Calculated properties

r2SCAN+rVV10 run on Mg3Sb2(10-11) covered by AcH2(110) finished: shortest interatomic distance across the interface = 1.87 angstrom, interface dipole = -1.12 eV
DFT-r2SCAN run on interface between Zr2Pd and O-terminated diamond(110) finished: energy per unit interface area = -7.16 J/m²
r2SCAN+rVV10 run on Sc2O3(110) covered by t-HfO2(100) finished: interface separation energy = 3.33 J/m², shortest interatomic distance across the interface = 2.04 angstrom, interface dipole = 0.26 eV
r2SCAN+rVV10 run on AlN(10-10) covered by Na2Te(110) finished: interface separation energy = 1.23 J/m², shortest interatomic distance across the interface = 2.34 angstrom, interface dipole = -0.83 eV
r2SCAN with HSE06 band edges run on interface between ZrRuSi and SiGe(100) (remark: this method failed its lab check) finished: Schottky barrier Φn = 0.24 eV, Schottky barrier Φp = 0.79 eV
DFT-r2SCAN run on Pt3Nb deposited on a-Al2O3 (remark: a learned potential made the glass) finished: Φm of the separated electrode = 4.679 eV, W_sep (unrelaxed) = 1.799 J/m²
r2SCAN+rVV10 run on P-4m2 AlInAs2(001) [zincblende (100)] on P4/nmm SrTiN2(001) finished: interface separation energy = 0.77 J/m², shortest interatomic distance across the interface = 2.10 angstrom, interface dipole = 1.33 eV
r2SCAN+rVV10 run on CuZn(110)/LiCl(001) (rock salt type) interface (remark: this method failed a lab check: a work of adhesion's change between two substrates) finished: work of interfacial separation per unit area = 0.30 J/m², effective work of adhesion min(W_sep, 2γ_metal) = 0.30 J/m², wetting angle θ = 145 deg
DFT-r2SCAN run on crystalline Ir3Au on amorphous HfO2 (remark: a learned potential made the glass; this method failed its lab check) finished: metal gate effective work function = 5.144 eV
HSE06 with r2SCAN's spin-orbit shift run on monolayer PtSTe stacked on monolayer PtTe2 finished: calculated band gap Eg of PtTe2 = 0.646 eV, calculated band gap Eg of PtSTe = 1.230 eV
r2SCAN+rVV10 run on Ni(111)/SrMoO4(112) (scheelite type) interface (remark: this method failed a lab check: a work of adhesion's change between two substrates) finished: work of interfacial separation per unit area = 0.96 J/m², effective work of adhesion min(W_sep, 2γ_metal) = 0.96 J/m², wetting angle θ = 128 deg
r2SCAN+rVV10 run on ZrS2(0001) covered by ZrSe2(0001) finished: interface separation energy = 0.33 J/m², shortest interatomic distance across the interface = 3.62 angstrom, interface dipole = 0.05 eV
r2SCAN+rVV10 run on Ba2BiSbO6(11-20) covered by Bi2O2Se(103) finished: interface separation energy = 0.77 J/m², shortest interatomic distance across the interface = 2.20 angstrom, interface dipole = 0.25 eV
r2SCAN+rVV10 run on monoclinic Al2O3(100) covered by CdTe(100) finished: interface separation energy = 0.30 J/m², shortest interatomic distance across the interface = 2.68 angstrom, interface dipole = 0.66 eV
r2SCAN with HSE06 band edges run on interface between CuTe and Si(110) (remark: this method failed its lab check) finished: Schottky barrier Φn = 0.54 eV, Schottky barrier Φp = 0.58 eV
r2SCAN+rVV10 run on NaInS2(10-14) covered by YB12(110) (remark: this method failed a lab check: work of separation) finished: interface separation energy = 1.20 J/m²